Computed values

LiMgSn [No. 194] was studied in GGA-PBEsol, where its volume per atom equals 22 Å³ per atom.

In experiments on AlSb (F-43m), the band gap is 1.6 eV (300 K). zincblende AlSb was studied in GW (G0W0@PBE), where its computed VBM–CBM gap equals 1.7 eV.